DFT results

crystal & system & method & remark & solution energy (against bulk Ir) [eV] & solution energy (against a free Ir atom) [eV] \\
\hline
single interstitial Ir atom in a-In2O3 & charge -1, Fermi level at mid-gap, mean over cells' lowest sites & PBEsol on r2SCAN geometries & not checked against measurements; a learned potential made the glass & 1.79 & -6.59 \\